Compound, Symmetry, Functional, Remark, E_f [eV/atom]
Co2Cu2Al, I4/mmm, LDA, doubtful: it includes the strain energy of another functional's geometry, -0.1
In₃PBi₂, "P3m1, #156", PBEsol, -, 0.0
LaTi₂CoPd, "I4mm, #107", LDA, -, -0.4
Mg₂InHf₃Ir₆, "Immm, #71", r2SCAN+SOC, doubtful: it includes the strain energy of another functional's geometry, -0.8